Computed values

formula & space group & system & theory & remark & result \\
\hline
GeSi2N4 & Cc & +0.5% uniaxial strain along [010] & PBE & - & effective mass of electrons 0.43 m_e \\
LiAg3 & Cmmm & - & revPBE & doubtful: it relaxed to a cell whose proportions differ from the given one's by over 8% & V/N 18 Å³ per atom \\